Within DFT-PBEsol, tetragonal intermetallic Zr₂Co₂Al [P4/mbm, tetragonal] is found to have a N(E) within ~0.2 eV of EF of 0.978 states/eV per atom, a shear modulus (VRH average) of 51.50 GPa, an isotropic Young's modulus in the Voigt–Reuss–Hill (VRH) scheme of 139.0 GPa, an elastic stiffness c11 of 206.6 GPa, an elastic stiffness c12 of 122.1 GPa and an elastic stiffness c13 of 134.0 GPa.

Within hybrid DFT (HSE06), a neutral Zr vacancy defect (site 3 of 5) in monoclinic Hf₂Zr₅C₃N₄ [Cm, monoclinic] (42-atom cell, chemical potentials of the pure elements) (remark: doubtful: it includes the strain energy of another functional's geometry) is found to have an energy of formation of 3.50 eV.